| compound | system | functional | H-Ge distance at the transition state (a bond that the reaction forms) [Å] | C-H distance at the transition state (a bond that the reaction breaks) [Å] | Ge-C distance at the transition state (a bond that the reaction breaks, shorter of two) [Å] | Ge-C distance at the transition state (a bond that the reaction breaks, longer of two) [Å] | lower bound on the transition state's imaginary frequency [cm-1] |
|---|---|---|---|---|---|---|---|
| otherwise H-covered Si(001)-2×1, with its top layer of Ge | reaction GeH2C4H9* → GeH3* + CH2C(CH3)2(g) (β-hydride elimination; the group's β H atom goes to the Ge atom that bore the alkyl) at the two atoms of one dimer (Ge-GeH2C4H9 and Ge-H), 2.36 nm² surface cell | r2SCAN+rVV10 | 1.65 | 1.50 | 2.18 | 2.37 | 856 |